Task: estimate the r2SCAN+rVV10 result for Nb5S2 (I4/mmm, no. 139).
Answer: surface energy of the most stable facet and termination 0.36 J m-2 and work function Φ for the most stable facet and termination 4.22 eV

Task: estimate the r²SCAN result for ScCd2 (Cmcm).
Answer: surface energy of the most stable facet and termination 0.76 J m-2

Q: What does GGA-PBEsol give for Zr7N8 (P-1, no. 2)?
A: The surface energy of the most stable facet and termination is 1.44 J m-2 and the work function Φ for the most stable facet and termination is 2.57 eV.

Q: What does r²SCAN give for Hf4GeSi7 (P-1, no. 2)?
A: The surface energy of the most stable facet and termination is 1.15 J m-2 and the work function Φ for the most stable facet and termination is 4.74 eV.

Task: estimate the r²SCAN result for Y5Te2 (C2/c, no. 15).
Answer: surface energy of the most stable facet and termination 0.69 J m-2

Q: What does r²SCAN give for pyrochlore Gd2Sn2O7?
A: The surface energy of the most stable facet and termination is 1.37 J m-2.

Q: What does r2SCAN+rVV10 give for Sc3AlC3 (Pmma, no. 51)?
A: The surface energy of the most stable facet and termination is 1.37 J m-2 and the work function Φ for the most stable facet and termination is 3.28 eV.

Task: estimate the r²SCAN result for Ca2Rh3Sb (R-3m, no. 166).
Answer: surface energy of the most stable facet and termination 0.68 J m-2 and work function Φ for the most stable facet and termination 2.87 eV

Task: estimate the r2SCAN+rVV10 result for Y5SbTe4 (I4/m).
Answer: surface energy of the most stable facet and termination 0.55 J m-2 and work function Φ for the most stable facet and termination 3.25 eV

Task: estimate the r2SCAN+rVV10 result for La2Ir2Sn (C2/c, no. 15).
Answer: surface energy of the most stable facet and termination 0.89 J m-2 and work function Φ for the most stable facet and termination 2.51 eV

Q: What does r²SCAN give for Y2Co2Al (Immm, no. 71)?
A: The surface energy of the most stable facet and termination is 0.88 J m-2 and the work function Φ for the most stable facet and termination is 2.90 eV.

Q: What does r²SCAN give for gamma-Nb4N3 (I4/mmm, no. 139)?
A: The surface energy of the most stable facet and termination is 1.76 J m-2 and the work function Φ for the most stable facet and termination is 3.10 eV.

Task: estimate the r²SCAN result for Hf4N (C2/m, no. 12).
Answer: surface energy of the most stable facet and termination 2.01 J m-2 and work function Φ for the most stable facet and termination 4.23 eV

Q: What does r²SCAN give for rock-salt HfC?
A: The surface energy of the most stable facet and termination is 1.87 J m-2 and the work function Φ for the most stable facet and termination is 4.10 eV.

Task: estimate the r²SCAN result for Fe2MnAl (I4/mmm).
Answer: surface energy of the most stable facet and termination 1.83 J m-2 and work function Φ for the most stable facet and termination 4.21 eV

Task: estimate the r²SCAN result for NbMo2Re (Immm).
Answer: surface energy of the most stable facet and termination 2.89 J m-2 and work function Φ for the most stable facet and termination 4.58 eV

Task: estimate the r²SCAN result for Ti3NbN4 (Pm-3m, no. 221).
Answer: surface energy of the most stable facet and termination 1.43 J m-2 and work function Φ for the most stable facet and termination 2.75 eV

Task: estimate the r2SCAN+rVV10 result for Sc3SnB (Pm-3m).
Answer: surface energy of the most stable facet and termination 1.18 J m-2 and work function Φ for the most stable facet and termination 3.84 eV

Q: What does r²SCAN give for HfTa3C4 (Pm-3m, no. 221)?
A: The surface energy of the most stable facet and termination is 1.75 J m-2.

Q: What does r²SCAN give for ZrMoSi (Pnma, no. 62)?
A: The surface energy of the most stable facet and termination is 2.32 J m-2.

Task: estimate the r2SCAN+rVV10 result for Sc4SbTe4 (C2/m, no. 12).
Answer: surface energy of the most stable facet and termination 0.49 J m-2 and work function Φ for the most stable facet and termination 4.35 eV

Task: estimate the r2SCAN+rVV10 result for LaRhZn (Pnma, no. 62).
Answer: surface energy of the most stable facet and termination 1.02 J m-2 and work function Φ for the most stable facet and termination 2.70 eV

Task: estimate the r²SCAN result for Zr2O (P312, no. 149).
Answer: surface energy of the most stable facet and termination 1.27 J m-2 and work function Φ for the most stable facet and termination 4.00 eV

Task: estimate the r²SCAN result for Zr3C2Bi (P6_3/mmc, no. 194).
Answer: surface energy of the most stable facet and termination 0.15 J m-2 and work function Φ for the most stable facet and termination 4.31 eV

Task: estimate the vdW-DF-cx result for YFeSi (P4/nmm).
Answer: surface energy of the most stable facet and termination 0.92 J m-2 and work function Φ for the most stable facet and termination 2.87 eV

Task: estimate the r²SCAN result for Sc5SiSe5 (C2/m).
Answer: surface energy of the most stable facet and termination 0.54 J m-2 and work function Φ for the most stable facet and termination 3.88 eV

Task: estimate the r²SCAN result for layered perovskite Sr2RuO4 (I4/mmm, no. 139).
Answer: surface energy of the most stable facet and termination 0.78 J m-2 and work function Φ for the most stable facet and termination 2.39 eV

Q: What does r²SCAN give for Ba3Pt7B2 (R-3m, no. 166)?
A: The surface energy of the most stable facet and termination is 0.78 J m-2 and the work function Φ for the most stable facet and termination is 2.64 eV.

Q: What does r²SCAN give for Y2BiO2 (I4/mmm)?
A: The surface energy of the most stable facet and termination is 0.85 J m-2 and the work function Φ for the most stable facet and termination is 3.41 eV.

Q: What does r2SCAN+rVV10 give for Th5SbTe4 (P4/mmm, no. 123)?
A: The surface energy of the most stable facet and termination is 0.85 J m-2 and the work function Φ for the most stable facet and termination is 3.63 eV.

Task: estimate the r2SCAN+rVV10 result for AgSbTe (C2/m, no. 12).
Answer: surface energy of the most stable facet and termination 0.18 J m-2 and work function Φ for the most stable facet and termination 4.61 eV

Q: What does r²SCAN give for YHfN2 (R-3m, no. 166)?
A: The surface energy of the most stable facet and termination is 1.43 J m-2 and the work function Φ for the most stable facet and termination is 1.64 eV.